GGA-PBEsol predicts that Ir4Sb3AsTe4 [P1] has a volume of 21.3 Å³ per atom. r²SCAN gives the Ca-La-Rh-In compound CaLaRh4In2 [P-6m2] a volume of 20.4 Å³ per atom.